Formula; Symmetry; Case; Functional; Remark; Result
monoclinic ZrO2; P21/c, #14; pair made of a N-for-O substitution and a La-for-Zr substitution (N(O)–La(Zr)), charge -1, spin 1/2, on the O site with 4 Zr at a mean 2.21 Å, about C1 symmetry, nucleus: O with 4 Zr at 2.12 to 2.36 Å, 2.6 Å from the atom with the most spin; PBEsol on HSE06 geometries; this charge is never the stable one; "¹⁷O A_iso -12.9 MHz; ¹⁷O dipolar hyperfine coupling T (A∥ = a_iso + 2T) -7.28 MHz; ¹⁷O quadrupole coupling constant -0.88 MHz; local spin population from Voronoi analysis 0.045 electrons"
amorphous InGaO_x (In/Ga = 1/5); -; "O atom (bonded to 1 In and 2 Ga; 3.09 Å from the defect) at an O vacancy (charge 0; the missing O was bonded to 4 Ga; nearest metals Ga at 1.9 Å, Ga at 1.9 Å, Ga at 2.4 Å, Ga at 2.8 Å and Ga at 3.1 Å)"; HSE06 on r²SCAN geometries; "such values missed their lab check; a learned potential made the glass; includes a lasting rearrangement of the glass"; ¹⁷O quadrupolar coupling constant C_Q 5.20 MHz
reaction of Rh(hfac)(CO)2 with Al(CH3)2Cl in the gas phase to give RhCl(CO)2 and Al(hfac)(CH3)2; -; hfac: hexafluoroacetylacetonate; transition-state theory with Eckart tunneling on r²SCAN-D4//ωB97X-D3(BJ); "not checked against measurements; overstated, as the saddle lies below the reactants"; "log₁₀ of the rate coefficient in cm³ molecule⁻¹ s⁻¹ at 100 °C in the high-pressure limit -10.2; log₁₀ of the rate coefficient in cm³ molecule⁻¹ s⁻¹ at 200 °C in the high-pressure limit -11.3; log₁₀ of the rate coefficient in cm³ molecule⁻¹ s⁻¹ at 300 °C in the high-pressure limit -12.1; log₁₀ of the rate coefficient in cm³ molecule⁻¹ s⁻¹ at 400 °C in the high-pressure limit -12.6"
4H-SiC(000-1), with one H on each top C atom, after adsorbing 3.1 HCl per nm²; -; removal of one surface atom as SiCl3(g), 0.98 nm² cell; r²SCAN+rVV10; "not checked against measurements; a rebuilt layer, which a real surface needn't reach; an upper bound; on the hexagonally stacked one of this polytype's two terraces"; minimum removal energy over the sites sampled, any ligands coming from the surface 3.56 eV
bare GaAs(110); -; "N atom (bonded to 2 C and Hf, and to Ga of the surface; one of 2 alike) of intact adsorbed Hf(NMe2)4, coverage 0.74 per nm²"; PBEsol ΔSCF on r²SCAN+rVV10 geometries; its lab check passed, but had no case like this; N 1s core-level binding energy (CLBE, from the surface's pre-adsorption vacuum level, aligned to one measured peak) 403.84 eV
gaseous Zr(NCO)4; -; name: tetrakis(isocyanato)zirconium; binary-encounter-Bethe (BEB) theory on G0W0 levels//ωB97X-D3(BJ); not checked against measurements; "electron collisional ionisation rate coefficient in a Maxwellian plasma with kT_e = 2 eV 2.5e-16 m³/s; electron collisional ionisation rate coefficient in a Maxwellian plasma with kT_e = 3 eV 2.6e-15 m³/s; electron collisional ionisation rate coefficient in a Maxwellian plasma with kT_e = 5 eV 2e-14 m³/s; electron collisional ionisation rate coefficient in a Maxwellian plasma with kT_e = 10 eV 1.2e-13 m³/s"
neutral aqueous hydrolysis of Si(OH)F2–OSiH3 (a cluster mimicking SiO2) at the Si–O bond; -; neat H₂O, 6 added explicit H₂O, associative route other than the lowest-lying one located; PBE0-D3(BJ)/SMD//B3LYP-D4; this method missed its lab check; overall free-energy barrier ΔG‡ (25 °C, largest climb from the reactants or any earlier minimum) 36.1 kJ/mol
an adatom of H on free-standing monolayer WSi2N4; -; -; r²SCAN+rVV10; -; equilibrium charge state at midgap -1 e
h-BN; -; pair made of a B-site vacancy and a C-for-B substitution (V(B)–C(B)), at the measured lattice, charge -1, spin 1/2, about Cs symmetry, nucleus: N with 3 B at 1.44 to 1.50 Å, 2.47 Å from the atom with the most spin; HSE06; -; spin-up minus spin-down p occupation in the atom's PAW sphere 0.015 electrons
chlorine adatom on magnesium (0001); -; -; transition-state theory on PBEsol with r²SCAN+rVV10's prefactor; the same calculation in r2SCAN+rVV10 missed its lab check on barriers; "surface-diffusion hop rate per path, lowest-barrier direction, 25 °C 1.2e+10 s⁻¹; surface-diffusion hop rate per path, lowest-barrier direction, 100 °C 3.6e+10 s⁻¹; surface-diffusion hop rate per path, lowest-barrier direction, 250 °C 1.2e+11 s⁻¹"
AlN in the NaCl (B1) structure containing 25% magnesium and 25% hafnium on the metal sites; -; cell and ions relaxed to zero stress, single Al24Mg12Hf12N48 SQS cell; r²SCAN+rVV10; this method missed its lab check; relative energy (wurtzite phase = 0) -106.2 meV per formula unit
bare Ir(111); -; "band of the rock of CH3 bonded to Si (the highest in wavenumber of 3 such; 3 modes per cell) at the reacting site before the step Cl* + SiMe3* → SiMe3Cl (earlier: SiMe3Cl dissociates at its bond to Cl), 1.0 nm² cell"; r²SCAN+rVV10; such values missed their lab check in r2SCAN+rVV10; "harmonic band position averaged over modes with intensities as weights 818 cm⁻¹; harmonic frequency with H replaced by D 675 cm⁻¹"
SiICH3* → CH3* + SiI* on TiSi2(021) (C49, Si-term., a < c < b); -; -; harmonic transition-state theory on rev-vdW-DF2; this method missed its lab check on barriers; "log₁₀ of the forward rate constant k_f (s⁻¹) at 200 °C -0.1; log₁₀ of the forward rate constant k_f (s⁻¹) at 300 °C 2.2; log₁₀ of the forward rate constant k_f (s⁻¹) at 400 °C 3.8; log10(k_rev/s⁻¹) at 300 °C, per site at unit coverages -1.8"
Al2O3 on (0001) Al0.25Ga0.75N; -; "N vacancy with added F (charge +2; 1.4 Å into the Al0.25Ga0.75N from the interface at the Ga face (0001) of Al0.25Ga0.75N; nearest its centre are F at 0.0 Å, Al at 1.9 Å and Ga at 2.3 Å) in a stack"; PBEsol on HSE06 geometries; "atoms' shifts narrowly missed their lab check; one small model of the interface; the glass has partly ordered"; mean initial-state N 1s core-level shift (CLS) in binding energy due to the defect for 2 atoms at 3.4 Å from its centre 0.92 eV
A-La2O3; -; pair made of a Si-for-La substitution and a F-for-O substitution (Si(La)–F(O)), +2 charge state, on the 6-fold coordinated O site (O–La = 2.73 Å); r2SCAN; such values missed their lab check; "initial-state contribution to the O 1s XPS binding-energy shift from the pristine crystal, averaged over 2 atoms 1.7 Å from the defect centre 0.71 eV; O 1s binding energy shift relative to defect-free bulk in the initial-state approximation (single atom 3.0 Å from the defect centre) 0.69 eV; O 1s binding energy shift relative to defect-free bulk in the initial-state approximation (single atom 3.2 Å from the defect centre) 0.88 eV; O 1s binding energy shift relative to defect-free bulk in the initial-state approximation (single atom 3.4 Å from the defect centre) 0.22 eV; O 1s binding energy shift relative to defect-free bulk in the initial-state approximation (single atom 3.5 Å from the defect centre) 0.19 eV; initial-state contribution to the O 1s XPS binding-energy shift from the pristine crystal, averaged over 2 atoms 4.4 Å from the defect centre 0.13 eV"
gas-phase ligand exchange Sn(N(CH3)2)4 + Zn(C2H5)2 → Sn(N(CH3)2)3(C2H5) + Zn(N(CH3)2)(C2H5); -; -; PBE0-D3(BJ)//ωB97X-D3(BJ); not checked against measurements; enthalpy of the singlet transition state relative to the separated reactants at 298 K -14.4 kJ/mol
GaN(10-10), with one NH2 on each top Ga and one H on each top N; -; band of the symmetric N-H stretch of weakly hydrogen-bonded NH2 bonded to Ga (2 modes per cell) at the reacting site before the step N-H* + SiMe3(NMe2) → N-SiMe3* + HNMe2, 1.0 nm² cell; rev-vdW-DF2; not checked against measurements; per-cell infrared absorption intensity for light polarized normal to the surface 0.0 km/mol
bixbyite Sc2O3; -; pair made of a Zr-for-Sc substitution and an Al-for-Sc substitution (Zr(Sc)–Al(Sc)), charge -1, on the Sc site with 6 O at 2.12 Å and the Sc site with 6 O at 2.08 to 2.16 Å, atom: Al with 6 O at 1.89 to 1.99 Å, part of the defect; r²SCAN ΔSCF; such values missed their lab check, which had only other elements; "Al 2p BE shift referenced to the aluminum-on-scandium defect with charge 0 -0.36 eV; Al 2p BE shift due to initial-state effects, relative to the Al-on-Sc defect at q = 0 -0.28 eV; final-state component of the Al 2p CLS (vs. Al_Sc with q = 0) -0.08 eV"
α-In2Se3-type monolayer of AlInSeTe2 with Te-Al-Se-In-Te stacking from the bottom; -; polar start, lower cation fourfold and upper cation sixfold coordinated, relaxed; LDA; not checked against measurements; "valence band maximum with respect to the top-surface vacuum level -5.476 eV; conduction band edge with respect to the vacuum level above the slab -4.812 eV"
HCO on I/Mo(110) at an I precoverage of 6.2 atoms/nm²; -; 1.12 nm² surface supercell; optB88-vdW//rev-vdW-DF2; the same calculation in rev-vdW-DF2 missed its lab check on clean surfaces; "energy of formation from CH4(g), H2O(g) and H2(g) 0.91 eV; adsorption energy relative to that on the clean surface (positive = destabilized) 0.75 eV"
otherwise Cl-covered Ge(001)-2×1; -; "reaction C2H4(g) → C2H4* (addition to dangling bonds; one C atom bonds to each site) at the two atoms of one dimer (bare Ge and bare Ge), 2.56 nm² cell"; transition-state theory on r²SCAN+rVV10; this method missed its lab check on barriers; "log k (base 10, s⁻¹) referenced to the adsorbed state, T = 300 °C 9.8; log k (base 10, s⁻¹) referenced to the adsorbed state, T = 400 °C 10.2; log k (base 10, s⁻¹) referenced to the adsorbed state, T = 500 °C 10.5"
aqueous etching of the Si-Si bond of an edge SiH(OH)-Si on a ten-atom silicon cage capped with H (a cluster model of a (100) silicon face) by neutral HF with H3O⁺; -; 3 further explicit waters, etchant at 1 mol/L, its parts already together, a second alternative to the lowest path found, direct path with no adduct; LC-ωPBE-D3(BJ)/SMD//B3LYP-D4; this method missed its lab check; overall free-energy barrier ΔG‡ (25 °C, largest climb from the reactants or any earlier minimum) 126.9 kJ/mol
gaseous ReI3; -; name: rhenium triiodide; G0W0@ωB97X-D3(BJ)//ωB97X-D3(BJ); not checked against measurements; "binding energy of occupied level 1, counted from the highest, with levels of like energy grouped 8.1 eV; binding energy of occupied level 2, counted from the highest, with levels of like energy grouped 8.8 eV; binding energy of occupied level 3, counted from the highest, with levels of like energy grouped 9.0 eV; binding energy of occupied level 4, counted from the highest, with levels of like energy grouped 9.3 eV; binding energy of occupied level 5, counted from the highest, with levels of like energy grouped 9.6 eV; binding energy of occupied level 6, counted from the highest, with levels of like energy grouped 10.1 eV"
hydrolytic cleavage of the silicon–oxygen bond of the SiGe model compound SiH(GeH3)2-OH by H3O⁺ in aqueous acid; -; 3 extra explicit H2O, [etchant] = 1 M, associative pathway; r²SCAN-D4/SMD//B3LYP-D4; "this method missed its lab check; the change with temperature is unreliable; probably too high, as the hydronium must stay beside the bond"; "log10 of the Eyring rate constant per bond (s⁻¹) at 80 °C and 1 M etchant 3.1; log10 of the Eyring rate constant per bond (s⁻¹) at 160 °C and 1 M etchant 3.1"
Ge-H cleavage, Ge(GeH3)3-H cluster for Ge, HF2⁻ with NH4⁺, aqueous; -; direct mechanism with no adduct intermediate, 3 additional explicit waters, preformed etchant complex at 1 mol/L; PBE0-D3(BJ)/SMD//B3LYP-D4; "this method missed its lab check; ωB97M-V's barriers for Ge and SiGe are far above those from measured etch rates"; "overall free-energy barrier ΔG‡ (25 °C, largest climb from the reactants or any earlier minimum) 132.7 kJ/mol; log10 of the pseudo-first-order Eyring rate constant per bond in s⁻¹ at 25 °C and 1 mol/L preassociated etchant -10.5"
monoclinic HfO2; P21/c; Nb on Hf's site next to Si on Hf's site, charge -2, spin 1/2, about C1 symmetry, nucleus: O with 1 Si at 1.70 Å and 2 Hf at 2.11 to 2.15 Å, 4.55 Å from the atom with the most spin; HSE06; may be spin-contaminated; "¹⁷O A_iso 29.7 MHz; ¹⁷O dipolar hyperfine coupling T (A∥ = a_iso + 2T) 7.76 MHz; ¹⁷O quadrupole coupling constant 2.51 MHz; EFG asymmetry parameter η 0.75; local spin population from Voronoi analysis -0.043 electrons; s contribution to the site's PAW-sphere spin magnetisation -0.003 electrons"
gaseous CH2CCHNH2; -; -; PBE0-D3(BJ); -; "permanent electric dipole moment 1.33 D; E(HOMO) -6.06 eV; computed frontier orbital energy gap 5.68 eV; zero-point vibration energy 193.4 kJ/mol; standard entropy S° at 298 K 292 J/(mol K)"
cubic ZnSe; -; Se antisite on the Zn site (Se(Zn)), overall spin moment 1 μB when the defect charge is +1, 0 μB when it is 0; r2SCAN; -; "configuration coordinate displacement ΔQ for the +1/0 transition 3.96 amu^½ Å; largest atom displacement on changing charge state, +1/0 0.34 angstrom"
zinc-blende Si0.5Ge0.5; -; Fe-for-Si substitution (Fe(Si)), an ordered alloy, charge -2, spin 2, about Td symmetry, nucleus: Fe with 4 Ge at 2.43 Å, part of the defect and with the most spin; PBEsol on HSE06 geometries; a mean over unlike nuclei or directions; local spin population from Voronoi analysis 3.232 electrons
amorphous In-Ga-Zn oxide (In:Ga:Zn = 1:4:1); -; "O vacancy holding one H (charge 0; as H on metal; the missing O was bonded to 2 Ga; nearest metals Ga at 1.7 Å, Ga at 2.1 Å, Ga at 2.7 Å, Zn at 2.8 Å and Zn at 3.1 Å)"; r2SCAN; "not checked against measurements; a learned potential made the glass; it may ionize in a larger cell; this form is never the stable one in HSE06"; "overall ESR hyperfine broadening from In, Ga and H nuclei (standard deviation σ) 70.8 mT; standard deviation of the full EPR spectrum due to In, Ga and H hyperfine splittings excluding the largest-contributing nucleus 36.2 mT; spin participation number divided by the number of atoms in the cell (N ≈ 170) 0.053"
HfO2 on InGaZn4O7 (both amorphous); -; "O atom (bonded to 1 H at 1.01 Å, 1 Zn at 1.99 Å and 2 Hf at 2.13 to 2.66 Å; bonded to the added H; 0.4 Å into the amorphous HfO2 from the interface) at a Zn vacancy with added H (charge -1; 1.4 Å into the amorphous InGaZn4O7 from the interface) in a stack"; HSE06; "one small model of the interface; includes a wider rearrangement of the stack; the passivant doesn't stay bonded at the defect"; ground-state IAO charge of O -0.92 e
RhSi; Pnma; interstitial I, another low site, I takes a site of Si and pushes that atom out, I next to 6 Rh and 3 Si, host Si displaced off the lattice sites, 0.10 Å from the nearest ideal Si site; PBEsol on rescaled r²SCAN geometries; "not checked against measurements; the lowest interstitial has a host atom off its site, which may take a high barrier to reach; the small cell strains the interstitial, raising its energy"; energy relative to the most stable r2SCAN site (I with 6 Rh and 4 Si neighbors, host Si displaced off the lattice sites) excluding zero-point energy 0.04 eV